Crystal, Space group, Case, Theory, E(⁴T_1(F)) of Co²⁺ [eV], Co²⁺ ⁴A_2 → ⁴T_1(P) transition energy [eV]
Ag₂CdGeS₄, No. 82, -, NEVPT2, 0.84, 2.36
wurtzite ZnS, P63mc, "ion: Co2+, site: Zn", NEVPT2, 0.84, 2.36
CaCd₂P₂, No. 164, -, NEVPT2, 0.71, 2.23
Cu6Hg3As4S12, R3, -, NEVPT2, 0.81, 2.34